CHCN* → CH* + CN* on Al-terminated RuAl(100) was studied in harmonic transition-state theory on optB88-vdW//rev-vdW-DF2 (remark: the same calculation in rev-vdW-DF2 missed its lab check on barriers), where its log10 of the forward rate constant in s⁻¹ at 200 °C equals -8.6, its log10 of the forward rate constant in s⁻¹ at 300 °C equals -4.9, its log10 of the forward rate constant in s⁻¹ at 400 °C equals -2.3 and its base-10 logarithm of the per-site reverse rate constant in s⁻¹ at 300 °C and unit coverages equals 1.9.

Within harmonic transition-state theory on r²SCAN+rVV10//rev-vdW-DF2, the surface reaction MoCl<sub>4</sub>(ads) + H(ads) → MoCl<sub>3</sub>(ads) + HCl(ads) on Mo(110) bearing 5.3 preadsorbed H per nm² (1.12 nm² surface supercell) (remark: the same calculation in rev-vdW-DF2 missed its lab check on clean surfaces' barriers; it may split as it lands; no saddle, and the path may rise further; may be too fast, as any rise to the separated fragments isn't counted) is found to have a log10 of the forward rate constant in s⁻¹ at 200 °C, per site at unit coverages of -13.4, a log10 of the forward rate constant in s⁻¹ at 300 °C, per site at unit coverages of -8.4 and a log10 of the forward rate constant in s⁻¹ at 400 °C, per site at unit coverages of -4.9.